First-principles data

Crystal	Symmetry	System	Functional	Result
tetragonal RuSr2Si	#129	-	r²SCAN+rVV10	density 3.99 g/cm³; cohesive energy 4.30 eV/atom; states at Fermi level 0.75 per eV per atom
10^20 cm⁻³ Ga-doped Si after growth at 1200 °C in 10^−2.5 bar of hydrogen followed by an anneal at 400 °C	-	-	HSE (25% exact exchange in Si, 33% in Ge) defect energies with mass action	log10 of the holes per cm³ 20.00; log10 of the solubility per cm³ 20.06; supersaturation -0.0361 eV
tetragonal Pt2LaGe2	-	(101)-oriented surface	r2SCAN	work function 3.10 eV
GaP, doped with 10^19.72 cm⁻³ Mg, grown at 1000 °C with anion share 0.7 and 10^−2 bar of hydrogen	-	-	VASP (PBEsol with hybrid band edges)	log10 of the holes per cm³ 18.83; acceptor level 0.0392 eV; supersaturation 0.351 eV